1. amorphous SiO2 with 4.1 OH per nm², reaction MoCl5 → MoCl4* + Cl*, 1.45 nm² cell: r2SCAN+rVV10 (remark: not checked against measurements; one patch of a glass that a learned potential made; the slab has a lower form) final-state energy with products adsorbed, relative to reactants at infinite separation -1.03 eV
2. ZrO2 (polar orthorhombic, No. 29) doped with Y and Ta on 12.5% and 12.5% of the cation sites respectively, 0 GPa, Zr24Y4Ta4O64 quasirandom supercell, single configuration: DFT-PBEsol (remark: not checked against measurements) bulk modulus (Voigt–Reuss–Hill average) 195 GPa, G_VRH 98 GPa
3. tetragonal (P42/nmc) ZrO2 with Sr on 6.25% of the cation sites and compensating vacancies on 3.12% of the O sites, clamped to the polar phase's (111) plane at 0% biaxial strain, in its own lowest orientation, one quasi-random Zr30Sr2O62 cell: r2SCAN+rVV10 ⟨Z*⟩ of Sr 2.56 e, ⟨Z*⟩ of Zr 5.38 e, ⟨Z*⟩ of O -2.69 e
4. an isolated pair of neutral Ar and Kr atoms, lowest electronic state found, head-on collision, by centre-of-mass energy: scalar-relativistic PBE0 (remark: the same calculation in r2SCAN missed its lab check on noble gases' repulsion below 80 eV) distance of closest approach at 1000 eV 0.537 Å, distance of closest approach at 3000 eV 0.362 Å
5. zinc-blende GaAs in F-43m, Sn on As's site, in its lowest form at each charge: DFT-r2SCAN V_rel (q = -1, EF = VBM) 12.7 Å^3, charge-state -1 relaxation volume, Fermi level pinned to the conduction band edge -5.0 Å^3, dE_f/dε_∥ ((001) biaxial strain, tension positive, charge state -1, EF = E_VBM) -66 meV/%, linear coefficient of E_f(ε) for uniaxial stress in the [110] direction, ε > 0 in tension, charge state -1, εF at the VBM -32 meV/%
6. TiO2 in non-crystalline form, one Ar atom, in the limiting constriction of one cell, whose centre lies 1.37 Å from the nearest atom of the undistorted network, shortest contact 2.49 Å for Ar···O: r2SCAN+rVV10 (remark: not checked against measurements; a learned potential made the glass; bonds of the glass change; what the saddle joins is unconfirmed; the barrier is only a lower bound for its path; a lower path may be missing; the top is approximate, as no saddle converged) permeation barrier (highest point on the lowest-barrier path through the glass, relative to the free gas) 4.00 eV, migration energy Em (deepest site to the peak of the lowest-barrier path across the glass) 2.83 eV, ZPE correction to the permeation barrier 0.03 eV
7. non-crystalline HfO2 with 6.7 surface OH groups per square nanometer, reaction O-H* + Hf(MeCp)2Me2 → O-Hf(MeCp)Me2* + MeCpH (Hf(MeCp)2Me2 = dimethylbis(methylcyclopentadienyl)hafnium) at a full inhibitor layer of butanethiol (bound by BuSH + OH* → C4H9S* + H2O; 3.3 per nm²), cell footprint 1.19 nm², gas pressure set to 10 Pa: transition-state theory on r2SCAN+rVV10 (remark: not checked against measurements; a higher saddle may lie on the way; a surface atom is drawn up, over an unknown barrier; an unconfirmed saddle; one patch of a glass that a learned potential made; with estimated vibrations) log10(A / s⁻¹) for the reaction from the adsorbed state at 250 °C 11.9, log10 of the surface reaction rate constant relative to the adsorbed state, k in s⁻¹, T = 250 °C -16.8
8. Si4O5N2 in non-crystalline form, one NH3 molecule, at rest in the lowest-energy site of one cell, centered 2.4 Å from the nearest atom of the pristine glass, shortest contact N–Si 2.04 Å: r2SCAN+rVV10 (remark: a learned potential made the glass) 7th highest harmonic frequency from the guest-only partial Hessian 770 cm^-1, 8th highest harmonic frequency from the guest-only partial Hessian 750 cm^-1, 9th highest harmonic frequency from the guest-only partial Hessian 370 cm^-1, 10th highest harmonic frequency from the guest-only partial Hessian 310 cm^-1, 11th highest harmonic frequency from the guest-only partial Hessian 250 cm^-1, 12th highest harmonic frequency from the guest-only partial Hessian 210 cm^-1
9. ZnO, Pt_Zn, net charge +1, electron spin 1/2, roughly Cs local symmetry: r2SCAN on HSE06 geometries total net spin on oxygen atoms 0.39 electrons, total net spin on platinum atoms 0.56 electrons, total net spin on zinc atoms 0.05 electrons
10. gas-phase dissociation Ta(SiMe3)Cl4 → TaCl4 + SiMe3: PBE0-D3(BJ)//ωB97X-D3(BJ) (remark: not checked against measurements) BDE at 0 K 2.07 eV
11. half-Heusler MgPtSb: RPBE (remark: not checked against measurements) combined area of the spin-up and spin-down Fermi surfaces 24.9 Å⁻², ⟨vF⟩ 8.45 ×10⁵ m/s, N(EF) 0.454 states/(eV atom)
12. alpha-As2Se3, F_Se, site 4e (2 × As, mean bond length 2.41 Å): DD-RSH-CAM F–As nearest-neighbour bond length for charge +1 1.74 Å, F dopant offset from the lattice site at q = +1 0.69 Å, F–As nearest-neighbour bond length for charge 0 1.74 Å, F dopant offset from the lattice site at q = 0 0.72 Å, F–As nearest-neighbour bond length for charge -1 1.75 Å, F dopant offset from the lattice site at q = -1 1.17 Å
13. Ge–Si bond-breaking reaction of water with Ge(SiH3)(OH)2-SiH3 (a cluster mimicking SiGe) promoted by F⁻(aq), 3 extra explicit H2O, [etchant] = 1 M, associative pathway: ωB97M-V/C-PCM//B3LYP-D4 (remark: this method missed its lab check) relative Gibbs energy of the pre-reactive complex (25 °C, separated reactants as zero) 11.7 kJ/mol, relative Gibbs free energy of TS1 (Ge-O bond forming and 3 H transfers, 25 °C, separated reactants set to zero) 78.5 kJ/mol, Gibbs energy change from the separated reactants to the first intermediate (adduct) at 25 °C 70.4 kJ/mol, Gibbs free energy change ΔG on going from the separated reactants to the second TS (Ge–Si scission) at 25 °C 121.5 kJ/mol, Gibbs energy of the 2nd intermediate with respect to the infinitely separated reactants at 25 °C (bond ruptured, new group attached to the centre) 118.1 kJ/mol, Gibbs free energy of the product complex relative to the separated reactants at 25 °C -13.4 kJ/mol
14. Zr-substituted beta-Ga2O3 (C2/m, Ga-site fraction 1.67%, dopant concentration 6.3×10²⁰ cm⁻³), r2SCAN cell dimensions of the dopant-free crystal, periodic neutral dopants on 6-coordinate sites with O ligands, spin-orbit effects excluded: LAK on r2SCAN geometries (remark: not checked against measurements) band velocity at the Fermi surface normalized to the undoped band's (corrected for the dopant array's band folding) 0.98, unfolded spectral weight at the Fermi level 98 %, projection of the band onto Zr atoms at the Fermi surface 0.7 %, band weight on replaced host atom (undoped, at FS) 0.9 %
15. the gas-phase reaction ZnH(tBu) → ZnH2 + Me2C=CH2: PBE0-D3(BJ) (remark: not checked against measurements) one-step enthalpy of the transition state relative to the reactants at 298 K 181.1 kJ/mol, ΔS‡ (298 K, 1 bar), one step 7 J/(mol K)
16. VOCl(OH)2(H2O)⁻ (aq), trigonal bipyramidal, doublet: B3LYP-D4/C-PCM with no outer waters V-Cl distance 2.392 Å, V–oxo bond length 1.618 Å, d(V–OH) 1.893 Å, V–O(water) bond distance 2.143 Å
17. amorphous indium-gallium oxide (1:1 In:Ga), O atom (neighbours Ga at 1.87 Å (which has 4 O), In at 2.14 Å (5 O), In at 2.14 Å (4 O); 2.34 Å from the defect) at an O vacancy (charge +1; the missing O was bonded to 2 In and 1 Ga; nearest metals Ga at 1.7 Å, In at 1.9 Å, In at 2.7 Å, Ga at 3.1 Å and Ga at 3.3 Å): HSE06 on r2SCAN geometries (remark: not checked against measurements; a learned potential made the glass; this form is never the stable one in HSE06) contact hyperfine parameter for O-17 -46.7 MHz, smallest-magnitude principal component of the oxygen-17 hyperfine interaction -33.6 MHz, intermediate-magnitude principal value of the ¹⁷O hyperfine tensor -34.0 MHz, principal ¹⁷O HFCC (largest in magnitude) -72.4 MHz
18. interstitial Sr in organosilicate glass (SiCOH) with a CH3/Si ratio of 2/3, EF − E_VBM = Eg/2: HSE06 on r2SCAN geometries (remark: not checked against measurements; the glass is a bond-switching model) energetically favoured charge state 2 e
19. amorphous gallium-zinc oxide (1:1 Ga:Zn), H atom (of a hydroxyl; nearest O at 1.001 and 1.71 Å; its O has Ga at 1.88 Å (which has 4 O), Zn at 2.07 Å (5 O), Zn at 2.27 Å (5 O)) at interstitial H (charge +1; as a hydroxyl; nearest metals Ga at 2.2 Å, Zn at 2.4 Å, Zn at 2.5 Å, Zn at 2.6 Å and Ga at 2.7 Å): HSE06 on r2SCAN geometries (remark: such values missed their lab check, which had only other elements; a learned potential made the glass) C_Q(²H) 0.192 MHz, electric field gradient asymmetry parameter 0.10
20. reaction cyclo[CCCCHCHCH]* → CCHCHCHCC* on Si-terminated tetragonal WSi2(112): harmonic transition-state theory on RPBE//rev-vdW-DF2 (remark: the barrier may be too low, as DFT didn't follow the whole path) 200 °C forward rate constant, log10(k/s⁻¹) -18.0, 300 °C forward rate constant, log10(k/s⁻¹) -12.5, 400 °C forward rate constant, log10(k/s⁻¹) -8.6, log10 kb(300 °C) in s⁻¹, backward reaction -2.7
21. O_i in a-In-Ga-Zn-O (In:Ga:Zn = 3:2:1), site that at defect charge 0 hosts a peroxo group, with two O–In bonds of 2.12 and 2.18 Å from one O and two of 2.19 and 2.25 Å from the other: DFT-r2SCAN (remark: a learned potential made the glass; not checked against measurements, and a related check on crystals missed; one site in one model) (0/−2) CTL above the VBM 0.84 eV
22. alpha-MoSi2 in I4/mmm, B_Si: RPBE (remark: not checked against measurements) lowest principal elastic dipole moment (positive sign: defect expands the lattice) -8.8 eV, intermediate principal elastic dipole component (sign convention: positive = expansive) -8.8 eV, largest principal value of the elastic dipole tensor (positive for lattice expansion) -3.7 eV
23. bare (100) face of TiN, full inhibitor layer of benzenethiol (bound by PhSH → C6H5S* + ½ H2), surface cell area 1.78 nm², 2.8 molecules nm⁻²: r2SCAN+rVV10 Φ 3.99 eV
24. amorphous MoO3 with 4.1 OH per nm² (a model of molybdenum's native oxide), reaction MoF6 → MoF5* + F* (with one of the surface's OH pulled off it and onto the Mo, so that the unit has no bond to the surface), 1.46 nm² cell: ωB97M-V//r2SCAN+rVV10 (remark: not checked against measurements; a product has no bond to the surface, and might desorb; one patch of a glass that a learned potential made) final-state energy with products adsorbed, relative to reactants at infinite separation -0.68 eV